Simulation summary

LiTaO3 (R3c) (LiNbO3-type structure, in biaxial tension in (0001), equal strains in the plane, free along its normal) was studied in r2SCAN meta-GGA, where its initial biaxial modulus equals 252 GPa.